With HSE06, we obtain for monoclinic PbSnMo₂O₈ [#4] a heat of formation of -1.76 eV/atom. With PBEsol, we obtain for AlZr₂C MAX phase [#194] a heat of formation of -0.72 eV/atom. Calculations on orthorhombic Ga₃B₂As₄Sb [#44] with r²SCAN yield a heat of formation of -0.08 eV/atom. With AM05, we obtain for orthorhombic Cu₃La₂Si [#25] a heat of formation of -0.34 eV/atom. With BLYP, we obtain for RuPb4P4 [P1] a heat of formation of 0.04 eV/atom. Calculations on cubic ordered Sr₀.₅Ca₀.₅Au [#225] with HSE06 yield a heat of formation of -0.67 eV/atom. Calculations on monoclinic LaSr₂NaSe₄ [#10] with LDA yield a heat of formation of -1.90 eV/atom. Calculations on rocksalt MgSe [#225] with rVV10 yield a heat of formation of -1.24 eV/atom. In experiments on it, the formation enthalpy is -272 kJ/mol (NaCl type (B1), 298 K). Calculations on tetragonal MnIrCaSi₂ [#119] with PBEsol yield a heat of formation of -0.71 eV/atom. With MS0, we obtain for monoclinic CaAs₃ [#12] (remark: doubtful: it includes the strain energy of another functional's geometry) a heat of formation of -0.62 eV/atom. With r2SCAN+rVV10, we obtain for TaNiCo2Cu2 [Imm2] a heat of formation of 0.06 eV/atom. Calculations on tetragonal GaInCu₂Te₄ [#82] with HSE06 yield a heat of formation of -0.42 eV/atom. Calculations on tetragonal AgLi₂SbS₄ [#121] with PBEsol+D3(BJ) yield a heat of formation of -0.67 eV/atom. With SG4, we obtain for SrLa2Au [P4mm] a heat of formation of -0.30 eV/atom. With r2SCAN+SOC, we obtain for hexagonal InNbTaC [#187] a heat of formation of -0.53 eV/atom. Calculations on hexagonal GaPtCa [#194] with PBEsol yield a heat of formation of -0.83 eV/atom. With r2SCAN+D3(BJ)-ATM, we obtain for monoclinic AcCsSeS [#10] a heat of formation of -2.15 eV/atom. With LDA, we obtain for MoP [Fm-3m] a heat of formation of -0.08 eV/atom. Calculations on MgTa2S6 [C2/m] with MS0 (remark: doubtful: it includes the strain energy of another functional's geometry) yield a heat of formation of -0.89 eV/atom. Calculations on orthorhombic Al₅InP₆ [#21] with WC (remark: doubtful: it includes the strain energy of another functional's geometry) yield a heat of formation of -0.53 eV/atom. Calculations on tetragonal ZnRuTi₂ [#123] with PET-OMAD-S (machine-learned potential) yield a heat of formation of -0.44 eV/atom. Calculations on tetragonal TiNbC [#129] with PET-MAD-S 1.6 (machine-learned potential) yield a heat of formation of -0.56 eV/atom. Calculations on cubic AgCaSrAs [#216] with MACE-MPA-0 (machine-learned potential) yield a heat of formation of -0.69 eV/atom. With r²SCAN, we obtain for NiGaAl [F-43m] a heat of formation of -0.40 eV/atom.